Simulation summary

Calculations on interstitial Br in CoAl [Pm-3m] (under 1 bar each of HBr and H2, if no compound forms) with RPBE on rescaled r²SCAN geometries (remark: not checked against measurements; run without spin, though r2SCAN would give the crystal moments; the small cell strains the interstitial, raising its energy) yield a log10 of the solubility in Br atoms per host atom (100 °C) of -139.8, a log10 of the solubility in Br atoms per host atom (400 °C) of -79.7 and a log10 of the solubility in Br atoms per host atom (800 °C) of -51.8.